Simulation summary

dried a-SiO2 with strained, exposed Si atoms and 1.4 free OH groups per nm², C atom (in C5H5Mg; bonded to H, 2 C and Mg; one of 5 alike) of reacted MgCp2 (split into C5H5Mg (on O) and C5H5 (on Si)), surface coverage 0.69 nm⁻² by HSE06 ΔSCF on r2SCAN+rVV10 geometries (remark: not checked against measurements; one small patch, and a learned potential made the glass; the surface is metastable, as it has a lower form; other products may be lower) -> core-level C 1s binding-energy shift (relative to C bonded to H, 2 C and Mg in gaseous MgCp2) 0.31 eV
H–Si(100)(2×1) with one Si–H bond per dimer atom, C atom (in C5H9O2; bonded to H, O and 2 C) of reacted acetylacetone (enol) (turned into C5H9O2 (with H from the slab, on Si)), surface coverage 0.85 nm⁻² by r2SCAN ΔSCF on r2SCAN+rVV10 geometries (remark: not checked against measurements; other products may be lower) -> core-level C 1s binding-energy shift (relative to C bonded to O and 2 C in gaseous Hacac, 1.25, 1.43 and 1.50 Å from its heavy neighbours) -1.91 eV, initial-state part of the C 1s shift (relative to C bonded to O and 2 C in gaseous Hacac, 1.25, 1.43 and 1.50 Å from its heavy neighbours) -0.31 eV, final-state (screening) part of the C 1s shift (relative to C bonded to O and 2 C in gaseous Hacac, 1.25, 1.43 and 1.50 Å from its heavy neighbours) -1.60 eV